Computed values

Pb$_4$TeSO$_{10}$ (#8) by r2SCAN → density 7.092 g/cm³, mean distance to the nearest neighbour 1.894 Å, lattice constant a 14.11 Å, lattice constant b 5.778 Å, lattice constant c 7.266 Å, β of the conventional cell 114.8 °
Zr$_2$CrTi$_3$ (#194) by PBEsol → density 5.998 g/cm³, mean distance to the nearest neighbour 2.569 Å, lattice constant a 5.698 Å, lattice constant c 7.445 Å, mean distance from Ti to its 12 nearest neighbours 2.896 Å
Mg$_5$In (#38) by r2SCAN → density 2.910 g/cm³, mean distance to the nearest neighbour 3.137 Å, lattice constant a 5.174 Å, lattice constant b 3.203 Å, lattice constant c 16.27 Å, mean distance from Mg to its 12 nearest neighbours 3.169 Å
Ga$_4$Al$_4$Te$_3$SeS$_4$ (#156) by HSE06+D3 → density 3.906 g/cm³, mean distance to the nearest neighbour 2.437 Å, lattice constant a 7.583 Å, lattice constant c 8.340 Å, mean distance from Te to its 3 nearest neighbours 2.604 Å, mean distance from Se to its 3 nearest neighbours 2.440 Å
Zr$_3$PdPt$_3$As$_4$ (#8) by HSE06 → density 9.343 g/cm³, mean distance to the nearest neighbour 2.609 Å, lattice constant a 8.650 Å, lattice constant b 8.661 Å, lattice constant c 7.372 Å, β of the conventional cell 125.5 °
HfZrS$_4$ (#10) by HSE06+D3 → density 4.691 g/cm³, mean distance to the nearest neighbour 2.537 Å, mean distance from Hf to its 6 nearest neighbours 2.535 Å, mean distance from Zr to its 6 nearest neighbours 2.554 Å
RuPt5Ag4Cu4 (P1) by PBEsol → density 14.53 g/cm³, mean distance to the nearest neighbour 2.648 Å, lattice constant a 4.718 Å, lattice constant b 5.486 Å, lattice constant c 8.613 Å, mean distance from Pt to its 12 nearest neighbours 2.718 Å
HfZr$_3$Ni$_4$Ga$_2$Sb$_2$ (#5) by HSE06 → density 8.340 g/cm³, mean distance to the nearest neighbour 2.553 Å, lattice constant a 8.448 Å, lattice constant b 11.94 Å, lattice constant c 5.974 Å, β of the conventional cell 135.0 °
Ti$_3$NbAl$_8$ (#8) by r2SCAN → density 3.969 g/cm³, mean distance to the nearest neighbour 2.714 Å, lattice constant a 7.819 Å, lattice constant b 7.969 Å, lattice constant c 6.381 Å, β of the conventional cell 107.8 °
PbGeSn4S4TeSe (Cm) by r2SCAN → density 5.296 g/cm³, mean distance to the nearest neighbour 2.650 Å, lattice constant a 6.224 Å, lattice constant b 18.04 Å, lattice constant c 12.22 Å, β of the conventional cell 95.26 °
Co4Pt6Ni2CuAu3 (P1) by PBEsol → density 16.57 g/cm³, mean distance to the nearest neighbour 2.537 Å, lattice constant a 4.608 Å, lattice constant b 5.433 Å, lattice constant c 9.603 Å, mean distance from Cu to its 12 nearest neighbours 2.730 Å
Sc$_3$MnCu$_2$Pb$_3$ (#38) by PBEsol → density 8.740 g/cm³, mean distance to the nearest neighbour 2.780 Å, lattice constant a 4.387 Å, lattice constant b 11.69 Å, lattice constant c 6.952 Å, mean distance from Cu to its 12 nearest neighbours 3.023 Å